[MGGAC] YNiGe (yttrium nickel germanide) (P63/mmc), on the lattice of LaNiGe: magnetic moment per atom = 0.03 μ_B/atom
[GGA-PBEsol] Tl2AlF6 (thallium aluminum fluoride) (C2/m): mean atomic volume = 15.1 Å^3/atom
[HSE] InGaAlSb3 (indium gallium aluminum antimonide) (Cm), +3% uniaxial strain along [001] (remark: without LO-TO splitting): top zone-centre optical mode = 312 1/cm
[DFT-LDA] SbOBr2I (C2/m) (remark: doubtful: it includes the strain energy of another functional's geometry): formation energy per atom = -0.81 eV/atom
[optB86b-vdW] ZrNb2Ti3Ge2Si (Amm2): reflectivity at 589 nm = 54.68 %, optical constant n at 589 nm = 2.643, 589 nm extinction coefficient = 3.171, optical constant n at 193 nm = 1.718, 193 nm extinction coefficient = 2.055
[SevenNet-0 (machine-learned potential)] BaNi3Si (barium nickel silicide) (P4/nmm): Hill-averaged shear modulus G_H = 31.11 GPa, polycrystalline Young's modulus (Hill) = 83.67 GPa, second-order elastic constant C11 = 115.2 GPa, second-order elastic constant C12 = 75.60 GPa, second-order elastic constant C13 = 69.37 GPa, second-order elastic constant C33 = 152.6 GPa
[r2SCAN+rVV10] Pb3CdTe4 (lead cadmium telluride) (R-3m): mean atomic volume = 32.4 Å^3/atom
[mBEEF] intermetallic PtAuIn3 (P2/m): density of electronic states g(E) within roughly 0.2 eV on either side of the Fermi level = 0.292 states/eV per atom
[SevenNet-l3i5 (machine-learned potential)] ordered AlAs0.25Sb0.75 (R3m): mean atomic volume = 28.7 Å^3/atom
[TPSS] intermetallic Fe4CoRh (F-43m) (remark: doubtful: it includes the strain energy of another functional's geometry): formation energy per atom = 0.17 eV/atom
[r²SCAN] D022 InPd3: density of electronic states g(E) within roughly 0.2 eV on either side of the Fermi level = 0.368 states/eV per atom, ⟨v_F⟩ = 7.134 10⁵ m/s
[PBEsol+SOC] Ba2SrRuS6 (barium strontium ruthenium sulfide) (R-3): magnetic moment per atom = 0.28 μ_B/atom
[rev-vdW-DF2] SrScAg2Ga2 (P-3m1): mean atomic volume = 21.9 Å^3/atom
[GGA-PBEsol] intermetallic CaSc2Pt3 (P4/mmm), -1.5% uniaxial strain along [001]: density of electronic states g(E) within roughly 0.2 eV on either side of the Fermi level = 0.544 states/eV per atom, elastic strain energy = 1.115 meV/atom, stress along the uniaxial loading direction (positive for tension) = -1.598 GPa
[mTASK] Rb2SiH6 (Fm-3m), -2% biaxial strain in the (111) plane: m_h* (harmonic average over directions) = 2.604 m_0
[PET-OMat-S (machine-learned potential)] ordered Zr0.25Hf0.75Si0.75Ge0.25 (Pm): formation energy per atom = -0.79 eV/atom
[SevenNet-0 (machine-learned potential)] CrRh2Te4 (chromium rhodium telluride) (C2/m), -1% biaxial strain in the (100) plane: elastic strain energy = 1.155 meV/atom, mean in-plane stress (negative in compression) = -0.759 GPa
[PET-OMat-S+D3(BJ) (machine-learned potential)] C6H3Cl2NO2 (P21/m), at 6 GPa: lowest optical-branch frequency at the BZ center (negative for an imaginary mode) = 47.59 1/cm
[r²SCAN] FeRuCu2O8 (iron ruthenium copper oxide) (I-4): crystallographic density D_x = 4.910 g/cm³, mean nearest-neighbour (NN) spacing = 1.749 Å, unit-cell edge length a = 4.524 Å, length of lattice vector c = 13.62 Å, average distance from the Cu site to its 8 nearest neighbors = 2.437 Å
[HSE06+D3(BJ)] C20H12F2N4O4 (C2/c), +1.5% biaxial strain in the (100) plane, other dimensions held: calculated lowest direct bandgap = 2.537 eV
[PET-OMat-S+D3(BJ) (machine-learned potential)] RbAlS2 (rubidium aluminum sulfide) (Ama2): mean atomic volume = 30.5 Å^3/atom
[r2SCAN+rVV10] Ni5LiP (nickel lithium phosphide) (P4/mmm), +3% uniaxial strain along [110]: mean atomic volume = 11.1 Å^3/atom
[PET-OMat-S (machine-learned potential)] intermetallic TaTiWMo5 (I4mm): Hill-averaged shear modulus G_H = 80.33 GPa, polycrystalline Young's modulus (Hill) = 215.9 GPa, second-order elastic constant C11 = 333.3 GPa, second-order elastic constant C12 = 196.8 GPa, second-order elastic constant C13 = 160.8 GPa, second-order elastic constant C33 = 371.7 GPa
[PBEsol+DMFT] NiCl3 (nickel chloride) (R-3c): calculated energy band gap = 0.00 eV